At the r2SCAN+rVV10 level, cubic Cu₇P in Fm-3m (non-spin-polarized) shows a mass density of 8.63 g/cm³, an E_coh of 4.04 eV/atom and a density of states at the Fermi level of 0.27 per eV per atom.

According to r2SCAN+rVV10, rhombohedral BiTeF in R3m has a mass density of 7.29 g/cm³ and an E_coh of 3.17 eV/atom.

At the DFT-r2SCAN level, orthorhombic Cu₄GeO₄ in Immm shows a mass density of 6.30 g/cm³, an energy above the lowest-energy combination of other phases of 105 meV/atom and an E_coh of 4.27 eV/atom.

According to DFT-r2SCAN, V3Re4Mn in Im-3m has a mass density of 14.39 g/cm³, an energy above the lowest-energy combination of other phases of 30 meV/atom, an E_coh of 6.23 eV/atom and a density of states at the Fermi level of 0.63 per eV per atom.